Calculated properties

Crystal  Case  Functional  Remark  Transition-state energy relative to the separated reactants [eV]
bare W(110)  reaction MoOF4 → MoOF4* (between the inhibitors) at a full inhibitor layer of butanethiol (bound by BuSH → C4H9S* + ½ H2; 6.1 per nm²), less one molecule per cell,, 1.48 nm² cell  rev-vdW-DF2//r²SCAN+rVV10  not checked against measurements; the reference layer relaxed to a lower form; the top may be a constrained point on the way into the layer  -1.17